Calculated properties

According to r²SCAN+rVV10, a vacuum-separated HfO2 (111) slab containing 3 cation planes and constructed from the non-centrosymmetric orthorhombic structure (space group Pca2_1) (polar axis along c, 4 H2O adsorbed on each surface and 1 H⁺ transferred from the positive to the negative surface per 45 Å² cell) (remark: not checked against measurements) has a tensile surface stress along the 7.11 Å in-plane lattice vector (compression negative) of 0.62 N/m, a surface stress f_⊥ (perpendicular to the 7.11 Å cell edge, positive for tension) of 0.74 N/m and a magnitude of the surface shear stress along the 7.11 Å cell edge of 0.01 N/m.